Calculated properties

Bi4P2Se3S in Cm / r²SCAN / mean nearest-neighbour distance of P 2.189 Å
In₂GaBSbP₃ in Pmm2, no. 25 / r²SCAN / mean nearest-neighbour distance of P 2.151 Å
Al₂B₂AsP₃ in Pm, no. 6 / HSE06 / mean nearest-neighbour distance of P 1.990 Å / mean nearest-neighbour distance of As 2.140 Å
GaAlB2P4 in Pm / HSE06 / mean nearest-neighbour distance of P 2.042 Å